Calculated properties

When an In atom (bonded to 5 O at 2.10 to 2.18 Å) in amorphous InGaZnO4 of low density (5.53 g/cm³) (defect-free, quenched sample 2) is calculated with DFT-r2SCAN (remark: such values missed their lab check, which had only other elements; a learned potential made the glass), the C_Q (e²qQ/h) of ¹¹⁵In is 160 MHz and the quadrupolar asymmetry is 0.43.